Simulation summary

[PBEsol] SiSn (F-43m), Sb substituting for Sn, 1 in 16: substitution energy = 0.82 eV